Formula & Space group & Theory & Remark & Magnetic moment [μB per atom] \\
\hline
Pr₂WN₄ & Fd3̄m & r²SCAN & 4f moments left out & 0.00 \\